{"compound": "Ca5GeBi2", "space_group": "Pnma", "method": "r²SCAN shifted to the HSE06 gap+SOC", "refractive index at 589 nm for light polarized along a": 4.24, "refractive index at 589 nm for light polarized along b": 3.93, "refractive index along the c axis at 589 nm": 4.06}
{"compound": "C8H6Cl2CuN2", "space_group": "C2/m", "method": "r²SCAN+rVV10 shifted to the HSE06 gap", "principal refractive index at 589 nm (30° from a)": 1.80, "refractive index at 589 nm for light polarized along b": 2.09, "principal refractive index at 589 nm (axis inclined 47° to c)": 2.21}
{"compound": "C26H34Br2N2", "space_group": "P-1", "method": "r²SCAN+rVV10 shifted to the HSE06 gap", "refractive index for 589 nm light polarised at an angle of 27° to the b-axis": 1.59, "principal refractive index at 589 nm (38° from a)": 1.75, "principal refractive index at 589 nm (axis inclined 39° to c)": 1.86}
{"compound": "NaAg5F8", "space_group": "C2", "method": "r²SCAN shifted to the HSE06 gap", "principal refractive index at 589 nm (axis inclined 3° to c)": 3.07, "refractive index at 589 nm nearly parallel to a*": 0.88, "refractive index at 589 nm for light polarized along b": 2.78}
{"compound": "UCl2F2", "space_group": "C2/m", "method": "r²SCAN+rVV10 shifted to the HSE06 gap", "principal refractive index at 589 nm (axis inclined 35° to c)": 1.69, "principal refractive index at 589 nm (44° from a)": 1.75, "refractive index at 589 nm for light polarized along b": 1.87}
{"compound": "Ag2ZrF6", "space_group": "P21/c", "method": "r²SCAN shifted to the HSE06 gap", "refractive index at 589 nm for light polarized along b": 1.55, "principal refractive index at 589 nm (axis inclined 4° to c)": 1.55, "refractive index at 589 nm nearly parallel to a*": 1.56}
{"compound": "PaO2Br", "space_group": "Cmcm", "method": "r²SCAN shifted to the HSE06 gap+SOC", "refractive index at 589 nm for light polarized along a": 2.04, "refractive index at 589 nm for light polarized along b": 2.11, "refractive index along the c axis at 589 nm": 2.20}
{"compound": "Rb3Ca(AsO4)2", "space_group": "C2/m", "method": "r²SCAN shifted to the HSE06 gap", "refractive index at 589 nm for light polarized along b": 1.66, "principal refractive index at 589 nm (axis inclined 21° to c)": 1.68, "principal refractive index at 589 nm (29° from a)": 2.31}
{"compound": "K3Ho2TmSe6", "space_group": "C2/m", "method": "r²SCAN+rVV10 shifted to the HSE06 gap", "n(589 nm, E ⊥ ab)": 2.30, "refractive index at 589 nm for light polarized along a": 2.46, "refractive index at 589 nm for light polarized along b": 2.46}
{"compound": "Sn2TeS", "space_group": "Pmc2_1", "method": "r²SCAN+rVV10 shifted to the HSE06 gap", "refractive index at 589 nm for light polarized along a": 5.54, "refractive index at 589 nm for light polarized along b": 6.01, "refractive index along the c axis at 589 nm": 4.39}
{"compound": "Ac3O4I", "space_group": "P4/mmm", "method": "r²SCAN shifted to the HSE06 gap", "RI at 589 nm (polarization ⊥ c)": 2.09, "refractive index along the c axis at 589 nm": 2.03}
{"compound": "Pb2Br3Cl", "space_group": "C2/m", "method": "r²SCAN shifted to the HSE06 gap+SOC", "principal refractive index at 589 nm (axis inclined 15° to c)": 2.29, "refractive index at 589 nm for light polarized along b": 2.36, "principal refractive index at 589 nm (42° from a)": 2.39}
{"compound": "MoTe2O7", "space_group": "P2_1/c", "method": "r²SCAN shifted to the HSE06 gap", "principal refractive index at 589 nm (axis inclined 37° to c)": 2.15, "refractive index at 589 nm for light polarized along b": 2.23, "principal refractive index at 589 nm (43° from a)": 2.26}
{"compound": "AcZrRuO6", "space_group": "P312", "method": "r²SCAN shifted to the HSE06 gap", "RI at 589 nm (polarization ⊥ c)": 2.30, "refractive index along the c axis at 589 nm": 2.24}
{"compound": "Sr6ZnNb2O12", "space_group": "C2/m", "method": "r²SCAN shifted to the HSE06 gap", "principal refractive index at 589 nm (5° from a)": 2.02, "refractive index at 589 nm for light polarized along b": 2.02, "refractive index approximately perpendicular to (001) at a wavelength of 589 nm": 2.03}
{"compound": "Sr6P3N", "space_group": "R-3", "method": "r²SCAN+rVV10 shifted to the HSE06 gap", "RI at 589 nm (polarization ⊥ c)": 2.90, "refractive index along the c axis at 589 nm": 2.85}